Calculated properties

Compound & Symmetry & Case & Theory & Remark & Result \\
\hline
NHNH on Ir(100) & - & - & r²SCAN+rVV10//rev-vdW-DF2 & the same calculation in rev-vdW-DF2 missed its lab check & chemisorption or physisorption energy (negative if bound) -3.62 eV; formation energy (reference species: NH3(g), H2(g)) -0.04 eV \\
monoclinic gallium oxide & - & defect pair of interstitial Ga and a Ca substitutional on Ga (Ga_i–Ca_Ga), charge +1, spin 1/2, on the Ga site with 6 O at a mean 2.00 Å, about C1 symmetry, nucleus: O with 3 Ga at 1.84 to 1.94 Å, 2.91 Å from the atom with the most spin & PBEsol on HSE06 geometries & this charge is never the stable one & isotropic ¹⁷O HFCC -82.0 MHz; electron–nuclear dipolar coupling constant T for ¹⁷O (A∥ = A_iso + 2T) -11.5 MHz; ¹⁷O quadrupolar coupling constant CQ 5.96 MHz; ∫(ρ↑ − ρ↓) dV over the atom's Voronoi cell 0.081 electrons \\
the gas-phase dissociative ionization e⁻ + Y(NMe2)3 → Y(NMe2)2 + NMe2⁺ (rearranged) + 2 e⁻ & - & - & ωB97M-V//ωB97X-D3(BJ) & not checked against measurements & thermodynamic threshold (T = 0 K) 9.33 eV \\
amorphous Ga-Zn-O with Ga:Zn = 5:1 & - & metal with a share of the trapped electrons at interstitial H (charge -1; with two electrons trapped on metals) & r2SCAN & such values missed their lab check; a learned potential made the glass; some sites may ionize in a larger cell; most sites include a lasting rearrangement of the glass & zinc-67 quadrupolar coupling magnitude C_Q averaged across 9 sites where the atom is zinc 23.0 MHz; ⁶⁷Zn C_Q magnitude (min of 9 Zn sites) 16.6 MHz; ⁶⁷Zn C_Q magnitude (max of 9 Zn sites) 33.8 MHz; 1σ spread in the magnitude of C_Q(⁶⁷Zn) across 9 Zn sites 6.0 MHz \\
gallium nitride (GaN) & - & defect pair of Be in an interstitial position and a Mn substitutional on Ga (Be_i–Mn_Ga), charge +1, Cs symmetry, local vibrational mode: the highest of 7 & r2SCAN & - & fractional contribution of the defect's beryllium atom to the kinetic energy of the mode 0.67; mode kinetic energy fraction on N at 1.66 Å from the defect Be atom (higher value of 2 such neighbors) 0.12; KE(N)/KE(mode) for N at 1.66 Å from defect Be (lower ratio of 2 such atoms) 0.12; angle between the c axis and the displacement of the defect Be atom 90 deg \\
metathesis reaction RhH(CO)4 + Zn(C2H5)2 → Rh(C2H5)(CO)4 + ZnH(C2H5) in the gas phase & - & - & PW6B95-D3(BJ)//ωB97X-D3(BJ) & not checked against measurements & heat of reaction ΔH at 298 K 41.4 kJ mol⁻¹ \\
RuCl4* → RuCl3* + Cl* on a RuSi(110) slab (CsCl type, Ru/Si-terminated) with a preadsorbed I coverage of 4.1 nm⁻² & - & cell cross-section 0.97 nm^2 & rev-vdW-DF2 & this method missed its lab check on clean surfaces' barriers; the layer rearranges into a higher form than its reference, and a lower one may exist; an adsorbed state may be short-lived; the saddle has no imaginary mode on a rigid slab & forward activation barrier from the adsorbed reactant 0.56 eV \\
amorphous In-Ga-O with In:Ga = 1:5 & - & mean spectrum of 64 random O atoms, defect-free model, absolute energies fixed by the experimental peak of ZnO, 1 eV broadening applied & LAK with a full core hole on r²SCAN geometries & such values missed their lab check; a learned potential made the glass & O K-edge absorption threshold (taken at a cross-section of 0.25 Mb) 532.56 eV; O K-edge absorption centroid position in the 528–548 eV window 538.82 eV; energy of the sole O K-edge XANES peak 534.6 eV \\
HZO (HfZrO4) & No. 7 & defect pair of H in an interstitial position and a C substitutional on O (H_i–C_O), O position, neighbour shell 2 Hf + 1 Zr averaging 2.11 Å, spin moment 1 μB at q = 0, 0 μB at q = -1, metastable at q = -1 & DD-r²SCAN + one-dimensional multiphonon theory with HSE06 coupling & one charge is never the lowest (negative U); depends on where the coupling is taken; such values missed their lab check badly, and real capture can be far faster & σn(T = 300 K) for direct multiphonon capture of an electron at a defect of charge 0 1.2e-23 cm² \\
thermal atomic layer deposition of NiSi on NiSi(010) (Ni/Si-terminated, axes b < a < c), first dose NiCl2, second dose Si3H8 & - & doses: 10 Pa for 2 s then 100 Pa for 10 s, with 5 s purges & a mean-field microkinetic model on rev-vdW-DF2 (worse than guessing on published processes) & this model missed its lab check; growth may be false or begin too cold, as the functionals may put it too far downhill; growth from the precursor alone may be false; some by-products' volatility is assumed; saturation is unsure, as dense layers rebuild the surface; unlimited, CVD-like growth from an endless supply of gas, off the film's composition, with solid NiCl2 favoured; the amount may depend on the film's assumed reach & net Ni GPC at 300 °C 37 atoms/nm²; net Si GPC at 300 °C 73 atoms/nm² \\
wurtzite AlN & P63mc & Ta on Al's site, charge +1, spin 1/2, about Cs symmetry, nucleus: Al with 4 N at 1.87 to 1.89 Å, 3.22 Å from the atom with the most spin, mean of 2 alike & PBEsol on HSE06 geometries & the isotropic part lacks core polarization & isotropic ²⁷Al HFCC 9.61 MHz; ²⁷Al anisotropic hyperfine constant b (A∥ = a + 2b) 1.04 MHz \\
C54 TiSi2(001)/TaN(0001) (WC type, Ta-terminated) coincidence interface with Al at a substitutional Si site & - & area per solute 1.38 nm², commensurate at 7:19 surface cells, twist angle of 4.2°, in-plane strains of -1.2% and -1.8% in TaN, lattice axes labelled a < b < c & RPBE & the same calculation in r2SCAN missed its lab check; an idealized interface, with no sites tried inside the TaN; the conductor would break within itself first & solute-induced change in the work of separation per solute atom in the Rice-Wang model, solute on the TaN side after fracture (negative = embrittling) 0.05 eV \\
bare (0001)-oriented Ru & - & band of the Ru-F stretch of F bonded to Ru and W (2 modes per cell) at the reacting site after the step WF4* → WF3* + F* (earlier: WF6 dissociates at its bond to F, then the fragment gives F to the face), supercell cross-section 1.0 nm² & r²SCAN+rVV10 & such values missed their lab check in r2SCAN+rVV10; the product may have lower forms & intensity-weighted ⟨ν̃_harm⟩ 329 1/cm \\
sinoite (disilicon dinitride oxide) & - & Sc substitutional on Si (Sc_Si), charge +1, spin 1, about C1 symmetry, nucleus: Si with 1 O at 1.61 Å and 3 N at 1.71 to 1.75 Å, 1.75 Å from the atom with the most spin & HSE06 & the isotropic part lacks core polarization & ²⁹Si Fermi contact term 14.1 MHz; anisotropic ²⁹Si hyperfine constant b (A∥ = a + 2b) -0.19 MHz \\
HfSiO4 & I41/amd & vanadium (V, which isn't a vacancy) on Hf's site, in its lowest form at each charge & r2SCAN & the supercell may bias an open shell's anisotropy; not checked against measurements & minimum principal component of the elastic dipole tensor, charge state -2, Fermi level at the valence band maximum (positive for expansion) 5.2 eV; second-largest principal value of the elastic dipole tensor Pij at q = -2 with the Fermi level at the valence band edge (positive sign for expansion) 6.8 eV; largest principal value of the elastic dipole tensor in charge state -2 with the Fermi level at the VBM (positive for lattice expansion) 13.3 eV \\
Si vacancy decorated with 3 H atoms near the interface of Si4O5N2 on Si(001) & - & 3.4 Å from interface 1 on the Si side & TASK & one site in one model; one charge is only metastable; the same calculation in HSE06 missed its lab check & thermodynamic charge-state transition energy (+1/0) from the top of the silicon valence band -0.13 eV \\
zirconium disilicide (ZrSi2) & No. 63 & P interstitial migration, in its equilibrium configuration P kicks out a host Si atom and occupies its site & RPBE on rescaled r²SCAN geometries & not checked against measurements; a lower path may have been missed & migration barrier for 3D diffusion without ZPE correction 2.44 eV; migration energy Em for three-dimensional diffusion including r2SCAN ZPE 2.44 eV \\
polar orthorhombic (Pca21) Hf0.5Zr0.5O2 with Gd on 6.25% of the cation sites, Ti on 3.12% of the cation sites and compensating vacancies on 1.56% of the O sites & - & stress-free, one quasi-random Zr15Hf14Gd2TiO63 cell & r²SCAN+rVV10 & not checked against measurements & mean high-frequency relative permittivity 4.89 \\
YAG (Y3Al5O12) & Ia-3d & Sr on Y's site & r2SCAN & this charge state isn't settled & strontium Bader net charge at a total defect charge of +3 1.62 e \\
O vacancy with 2 N in place of 2 O beside it near the interface of amorphous SiO2 on amorphous InGaZnO4 & - & z = 1.6 Å into amorphous SiO2, with z = 0 at interface 1 & HSE06 & one site in one model & integrated spin density in charge state +6 0.00 Bohr magnetons \\
Cu(acac)2 adsorbed on Al-terminated θ-CuAl2(001) precovered with 1.6 acac per nm² & - & 1.83 nm² cell, acac: acetylacetonate & r²SCAN+rVV10//rev-vdW-DF2 & the same calculation in rev-vdW-DF2 missed its lab check on clean surfaces; the surface itself rearranges; the layer rearranges into a higher form than its reference, and a lower one may exist; an adsorbed state may be short-lived; it may split as it lands; the clean surface was searched harder than the layer & weakening of adsorption relative to the clean surface (positive if weaker) 0.55 eV \\
[In(C6H18N4)(H2O)2]3+ (solvent: water) & - & octahedral, singlet, ligand bound by 4 amine N; ligand, in any protonation state: triethylenetetramine & ωB97M-V/SMD//B3LYP-D4 with 12 explicit outer waters & - & total IAO charge on the outer water molecules 0.54 e \\
monoclinic ZrO2 & P21/c & Mg on Zr's site next to Ta on Zr's site, charge -2, spin 1/2, about C1 symmetry, nucleus: Zr with 7 O at 1.98 to 2.37 Å, 3.87 Å from the atom with the most spin & HSE06 & - & ∫(ρ↑ − ρ↓) dV over the atom's Voronoi cell 0.030 electrons; site-projected net spin of s character (PAW sphere) 0.003 electrons; d contribution to the site's PAW-sphere spin magnetisation 0.024 electrons \\
α-Al2O3 & R-3c & Cl on O's site next to Ge on Al's site, charge -2, atom: Al with 4 O at 1.84 to 2.37 Å, 2.5 Å from the defect & r²SCAN ΔSCF & such values missed their lab check, which had only other elements & initial-state contribution to the Al 2p core-level shift relative to the perfect crystal -1.01 eV \\
amorphous In-Ga-Zn oxide (In:Ga:Zn = 2:1:3) & - & O atom (neighbours Zn at 2.10 Å (which has 5 O), In at 2.19 Å (5 O), In at 2.21 Å (5 O), In at 2.48 Å (6 O), In at 2.53 Å (6 O)), defect-free, quenched sample 7 & r2SCAN & not checked against measurements; a learned potential made the glass & initial-state contribution to the O 1s binding energy shift from the average over O atoms in the defect-free film 0.20 eV \\
zinc oxide (ZnO) & No. 186 & wurtzite phase, tensile loading along [2-1-10] at a fixed pressure of −2 GPa, remaining stresses relaxed, stress and strain measured from the hydrostatically loaded crystal & r2SCAN & - & lateral strain ε_lat normal to the plane containing the load axis and [0001] at 15% longitudinal tensile strain -7.6 %; lateral strain ε_lat normal to the plane containing the load axis and [0001] at 17.5% longitudinal tensile strain -9.2 %; lateral strain ε_lat normal to the plane containing the load axis and [0001] at 18.2% longitudinal tensile strain -9.8 %; lateral strain ε_lat normal to the plane containing the load axis and [0001] at 20% longitudinal tensile strain -10.4 % \\
Mo(CO)6* → Mo(CO)5* + CO* on silicon-terminated tetragonal MoSi2(112) with 4.8 preadsorbed CH3/nm² & - & cell cross-section 1.65 nm^2 & harmonic transition-state theory on rev-vdW-DF2 & this method missed its lab check on clean surfaces' barriers; the surface itself rearranges; the layer rearranges into a higher form than its reference, and a lower one may exist; may be too fast, as any rise to the separated fragments isn't counted & log10(kf/s⁻¹) at 200 °C -18.8; log10(kf/s⁻¹) at 300 °C -13.6; log10(kf/s⁻¹) at 400 °C -10.0; log10 of the reactive sticking probability at 300 °C, assuming no blocking by the layer -27.8 \\
pristine Cu2O (111) facet & - & C atom (in C2H6Ga; bonded to 3 H and Ga; one of 2 alike) of reacted GaMe3 (split into C2H6Ga (on O) and CH3O (with O from the slab, with no bond to the surface)), adsorbed at an areal density of 0.81/nm² & r²SCAN on r²SCAN+rVV10 geometries & another termination may be more stable; the surface is metastable, as it has a lower form; includes a rearrangement of the slab; other products may be lower & Bader charge on C in the ground state -0.44 e; Bader charge of C with the core hole (hole charge included) -1.21 e; gain in QTAIM electron population of the adsorbate due to the core hole (exaggerates the charge transfer) 0.13 \\
Cd-doped CaTiO3 perovskite (1 Cd replacing Ca per 8 f.u.) & - & stress-free, space group Pm, pseudocubic axes a ≤ b ≤ c & r²SCAN+rVV10 & not checked against measurements & lattice parameter a 3.802 angstrom; b lattice parameter 3.808 angstrom; unit cell parameter c 3.814 angstrom; volume per formula unit 55.21 Å^3 \\
reaction CH3* → CH2* + H* on Si-terminated C54-TiSi2(111) precovered with 10.3 CH3 per nm² & - & cell cross-section 1.36 nm^2 & rev-vdW-DF2 & this method missed its lab check on clean surfaces' barriers; the layer has a lower arrangement that the search missed; the surface itself rearranges; counts from the reactant's rearranged layer; may include a further rebuilding of the surface & ΔΔE_TS (covered − clean, each vs. gas phase) 0.81 eV \\
cubic yttrium oxide & - & defect pair of a N substitutional on O and a N substitutional on O (N_O–N_O), spin-1/2 center with charge +3 and roughly C1 symmetry & DD-PBE0 on HSE06 geometries & - & combined contribution of all nitrogen atoms to the net spin magnetisation 0.87 electrons; combined contribution of all oxygen atoms to the net spin magnetisation 0.06 electrons; combined contribution of all yttrium atoms to the net spin magnetisation 0.08 electrons \\
MoCp(CO)2(NO) adsorbed on Mo(321) precovered with 10.8 H per nm² & - & cell cross-section 1.67 nm^2 & optB88-vdW//rev-vdW-DF2 & the same calculation in rev-vdW-DF2 missed its lab check on clean surfaces; an adsorbed state may be short-lived; it may split as it lands & weakening of adsorption relative to the clean surface (positive if weaker) 1.67 eV \\